DFT results

Ag2CdI4 (I-4) was studied in PBE, where its mass density equals 4.97 g/cm³, its energy relative to the most stable decomposition products equals -2 meV/atom and its cohesive energy (E_coh) equals 2.00 eV per atom. Rb2AlH3 (P63mc) was studied in r²SCAN, where its mass density equals 2.29 g/cm³, its energy relative to the most stable decomposition products equals 45 meV/atom and its cohesive energy (E_coh) equals 2.22 eV per atom. CdGeO3 (R-3c) was studied in r²SCAN, where its mass density equals 7.52 g/cm³, its energy relative to the most stable decomposition products equals 88 meV/atom and its cohesive energy (E_coh) equals 4.25 eV per atom. Experiment gives CdGeO3 (diopside type, C2/c) a density of 5.7 g/cm³ (direct density measurement). NaAlS₂ (I-42d, No. 122) was studied in r2SCAN+rVV10, where its mass density equals 2.14 g/cm³, its energy relative to the most stable decomposition products equals -45 meV/atom and its cohesive energy (E_coh) equals 4.17 eV per atom. Within r²SCAN, Y₃NiIr₂Sn₃ (P-62m, No. 189) (without spin polarization) is found to have a mass density of 9.58 g/cm³, a cohesive energy (E_coh) of 5.40 eV per atom and an electronic density of states at the Fermi level N(EF) of 0.44 per eV per atom. Within r²SCAN, TiWMoB6 (R3m) is found to have a mass density of 8.14 g/cm³, a cohesive energy (E_coh) of 6.80 eV per atom and an electronic density of states at the Fermi level N(EF) of 0.28 per eV per atom. α-NaFeO₂ was studied in r2SCAN+U, where its mass density equals 4.33 g/cm³ and its energy relative to the most stable decomposition products equals -53 meV/atom. In the lab, NaFeO2 (phase not stated) shows a density of 4.05 g/cm³. Ru2OsCu (P-6m2) was studied in r²SCAN, where its mass density equals 14.22 g/cm³, its energy relative to the most stable decomposition products equals 45 meV/atom, its cohesive energy (E_coh) equals 6.11 eV per atom and its electronic density of states at the Fermi level N(EF) equals 0.63 per eV per atom. NiSiF₆ (R-3, No. 148) was studied in PBE, where its mass density equals 3.60 g/cm³, its energy relative to the most stable decomposition products equals 40 meV/atom and its cohesive energy (E_coh) equals 4.60 eV per atom. SrAl2P2 (P63/mmc) was studied in r²SCAN, where its mass density equals 2.96 g/cm³, its energy relative to the most stable decomposition products equals 52 meV/atom and its cohesive energy (E_coh) equals 4.01 eV per atom. Within r²SCAN, MoNiAs₂ (P2₁/m, No. 11) is found to have a mass density of 8.30 g/cm³, an energy relative to the most stable decomposition products of 40 meV/atom, a cohesive energy (E_coh) of 4.28 eV per atom and an electronic density of states at the Fermi level N(EF) of 0.52 per eV per atom. HfCoP (Pnma, No. 62) was studied in r²SCAN, where its mass density equals 11.10 g/cm³, its cohesive energy (E_coh) equals 5.92 eV per atom and its electronic density of states at the Fermi level N(EF) equals 0.11 per eV per atom. YbZnSn (P6₃mc, No. 186) was studied in r²SCAN, where its mass density equals 8.69 g/cm³, its energy relative to the most stable decomposition products equals -88 meV/atom, its cohesive energy (E_coh) equals 2.86 eV per atom and its electronic density of states at the Fermi level N(EF) equals 0.30 per eV per atom. Li₂Ni₄TiO₈ (P-1, No. 2) was studied in r²SCAN, where its mass density equals 5.07 g/cm³, its energy relative to the most stable decomposition products equals 35 meV/atom and its cohesive energy (E_coh) equals 5.08 eV per atom. Within r²SCAN, GaNbO₄ (C2/m, No. 12) is found to have a mass density of 5.04 g/cm³, an energy relative to the most stable decomposition products of -11 meV/atom and a cohesive energy (E_coh) of 6.00 eV per atom. Within r²SCAN, LaB₄N₅ (P2₁, No. 4) is found to have a mass density of 3.74 g/cm³, an energy relative to the most stable decomposition products of 50 meV/atom and a cohesive energy (E_coh) of 6.67 eV per atom.